DFT results

With RPBE, we obtain for Ti replacing Co at the Σ9 (221) symmetric tilt grain boundary about [1-10] in fluorite-type CoSi2 (1 solute atom per 1.27 nm²) (remark: not checked against measurements; the solute relaxes over 1 Å off that site) a segregation energy from its most stable form, off the lattice sites beside an empty Co site, in bulk CoSi2 (negative if bound) (most stable site) of -1.96 eV.